Simulation summary

Within HSE06, Zr2TiPd5 (I4/mmm, tetragonal) (remark: doubtful: it includes the strain energy of another functional's geometry) is found to have a Ti3Pd5–Zr3Pd5 mixing energy (P4/mmm endmembers as reference) of 5.649 meV atom⁻¹.